titanium monoaluminide (space group P4/mmm), L1₀ lattice, sheared in the [11$\bar{2}$] direction on the (111) plane, remaining stresses relaxed by r2SCAN (remark: run without spin, though a magnetic state lies lower at the highest stress; past the first instability in r2SCAN) -> shortest Ti–Ti bond length at peak stress among bonds present in the unstrained crystal 2.87 Å, length of the longest original Ti–Ti bond at the stress maximum 3.10 Å, shortest Al–Al bond length at peak stress among bonds present in the unstrained crystal 2.87 Å, length of the longest original Al–Al bond at the stress maximum 3.10 Å, shortest interatomic distance d(Ti–Al) at the highest stress for pairs that were neighbours before straining 2.77 Å, maximum Ti–Al bond length at peak stress (bonds as defined in the unstrained crystal) 2.78 Å